{"formula": "monoclinic Tl₂Sn₂S₃", "sg": "C2/c, monoclinic", "case": "neutral sulfur vacancy defect (2-fold site), 28-atom cell, from the pure elements", "xc": "LDA", "remark": "doubtful: it includes the strain energy of another functional's geometry", "defect formation energy [eV]": 2.26}
{"formula": "tetragonal Ca₂Ir₄ZnP₃", "sg": "P4̄m2, tetragonal", "case": "neutral iridium vacancy defect (site 3 of 3), 30-atom cell, from the pure elements", "xc": "HSE06", "remark": "doubtful: it includes the strain energy of another functional's geometry", "defect formation energy [eV]": 0.07}
{"formula": "trigonal BaMg₂FeH₈", "sg": "P3̄m1, trigonal", "case": "neutral hydrogen vacancy defect (1-fold site), 36-atom cell, from the pure elements", "xc": "r2SCAN", "defect formation energy [eV]": 1.42}
{"formula": "hexagonal YCu₃Al₂", "sg": "P6/mmm, hexagonal", "case": "neutral aluminum-on-copper antisite, 54-atom cell, from the pure elements", "xc": "PET-OMat-S (machine-learned potential)", "defect formation energy [eV]": -0.18}
{"formula": "monoclinic YHf₅N₆", "sg": "C2/m, monoclinic", "case": "neutral nitrogen interstitial, 36-atom cell, from the pure elements", "xc": "optB88-vdW", "remark": "doubtful: it includes the strain energy of another functional's geometry", "defect formation energy [eV]": 1.95}
{"formula": "monoclinic NbVC", "sg": "C2/m, monoclinic", "case": "neutral vanadium-on-niobium antisite, 36-atom cell, from the pure elements", "xc": "r2SCAN", "defect formation energy [eV]": 0.01}
{"formula": "monoclinic TaRuSi", "sg": "P2₁/m, monoclinic", "case": "neutral tantalum vacancy defect (next to 7 Ru and 5 Si), 36-atom cell, from the pure elements", "xc": "r2SCAN+D3(BJ)", "defect formation energy [eV]": 3.45}
{"formula": "Ga2Al3As3Sb2", "sg": "Imm2", "case": "neutral Al-on-Ga antisite (next to 4 As), 30-atom cell, from the pure elements", "xc": "r2SCAN+rVV10+SOC", "remark": "doubtful: it includes the strain energy of another functional's geometry", "defect formation energy [eV]": -0.34}
{"formula": "NiAu5Cu6", "sg": "Cmmm", "case": "neutral Au vacancy (site 1 of 3), 36-atom cell, from the pure elements", "xc": "PBEsol", "defect formation energy [eV]": 1.19}
{"formula": "hexagonal SrLaIn", "sg": "P6₃/mmc, hexagonal", "case": "neutral lanthanum-on-indium antisite, 36-atom cell, from the pure elements", "xc": "PBEsol", "defect formation energy [eV]": 2.52}
{"formula": "cubic MgCo", "sg": "Fd3̄m, cubic", "case": "neutral cobalt vacancy defect (site 1 of 2), 24-atom cell, Co-rich", "xc": "HSE06", "remark": "doubtful: it includes the strain energy of another functional's geometry", "defect formation energy [eV]": -0.39}
{"formula": "cubic Ti₆PdBi", "sg": "Pm3̄, cubic", "case": "neutral bismuth vacancy defect, 32-atom cell, from the pure elements", "xc": "optB86b-vdW", "remark": "doubtful: it includes the strain energy of another functional's geometry", "defect formation energy [eV]": 3.35}
{"formula": "tetragonal SrCaMnO₄", "sg": "I4mm, tetragonal", "case": "neutral manganese-on-strontium antisite, 28-atom cell, from the pure elements", "xc": "optB88-vdW", "remark": "doubtful: it includes the strain energy of another functional's geometry", "defect formation energy [eV]": 4.68}
{"formula": "tetragonal ZnTiN₂", "sg": "I4̄2d, tetragonal", "case": "neutral zinc-on-nitrogen antisite, 40-atom cell, from the pure elements", "xc": "MACE-MPA-0+D3(BJ) (machine-learned potential)", "defect formation energy [eV]": 3.87}
{"formula": "cubic Sc₂Rh₆B", "sg": "Fm3̄m, cubic", "case": "neutral boron interstitial, 36-atom cell, from the pure elements", "xc": "MS0", "remark": "doubtful: it includes the strain energy of another functional's geometry", "defect formation energy [eV]": 0.72}
{"formula": "orthorhombic BeZnTe₂", "sg": "Pmc2₁, orthorhombic", "case": "neutral interstitial krypton atom, 32-atom cell, from the pure elements", "xc": "r2SCAN+rVV10", "defect formation energy [eV]": 3.99}